HSE06 hybrid DFT predicts that layered LiMoO2 [R-3m] has an average volume per atom of 9 Å³ per atom.